{"compound": "hydroxylated monoclinic ZrO₂(1̄11) with 4.5 bridging OH/nm²", "system": "reaction OH* + CF3COOH → O2CCF3* + H2O (surface group's replacement), surface cell area 1.33 nm²", "method": "rev-vdW-DF2//r2SCAN+rVV10", "remark": "not checked against measurements; a barrierless path may exist; a higher saddle may lie on the way; a lower path may exist; the product isn't quite the equation's; the saddle covers only a later part of the step; the saddle covers only part of the step", "reverse barrier (from the adsorbed products) [eV]": 0.25}
{"compound": "the reaction Ir(EtCp)(cod)* → Ir(EtCp)* + cod* on Ir(211) precovered with 1.1 (EtCp) per nm²", "system": "1.82 nm² cell, cod: 1,5-cyclooctadiene", "method": "optB88-vdW//rev-vdW-DF2", "remark": "the same calculation in rev-vdW-DF2 missed its lab check on clean surfaces' barriers; the layer rearranges into a higher form than its reference, and a lower one may exist; close to its periodic image, so may depend on the cell's size; the search may have missed a lower arrangement of the layer; the clean surface was searched harder than the layer; only an estimate, as no saddle converged", "energy of the transition state less that on the clean surface, both relative to the gas [eV]": 0.82}
{"compound": "elementary step SiCl₄* → SiCl₃* + Cl* on NiSi₂(111) (Si termination) with CH₃ pre-adsorbed at 3.5 per nm²", "system": "1.15 nm² surface supercell", "method": "harmonic transition-state theory on optB88-vdW//rev-vdW-DF2", "remark": "the same calculation in rev-vdW-DF2 missed its lab check on clean surfaces' barriers; the saddle is mainly another motion than the bond's breaking", "log10 of the forward rate constant in s⁻¹ (200 °C)": 3.0, "log10 of the forward rate constant in s⁻¹ (300 °C)": 4.6, "log10 of the forward rate constant in s⁻¹ (400 °C)": 5.8, "log10 of the backward rate constant in s⁻¹ (300 °C, per site at unit coverages)": -3.2, "log10 of the reaction probability per collision from the gas (300 °C, if the layer doesn't block it)": -6.2}
{"compound": "gaseous RuH(PF3)3", "system": "name: hydridotris(trifluorophosphine)ruthenium", "method": "G0W0@ωB97X-D3(BJ)//ωB97X-D3(BJ)", "remark": "not checked against measurements", "binding energy of occupied level 1 (counted from the highest, with levels of like energy grouped) [eV]": 8.1, "binding energy of occupied level 2 (counted from the highest, with levels of like energy grouped) [eV]": 9.8, "binding energy of occupied level 3 (counted from the highest, with levels of like energy grouped) [eV]": 10.0, "binding energy of occupied level 4 (counted from the highest, with levels of like energy grouped) [eV]": 10.1, "binding energy of occupied level 5 (counted from the highest, with levels of like energy grouped) [eV]": 10.5, "binding energy of occupied level 6 (counted from the highest, with levels of like energy grouped) [eV]": 11.1}